Computed values

fourfold-coordinated vacancy adjacent to La in HfO₂ at Δμ(O) = −4.15 eV / VASP (HSE06 single points, Freysoldt) / thermal trap depth of the first electron: 2.13 eV / relaxation energy (1st e⁻): 1.17 eV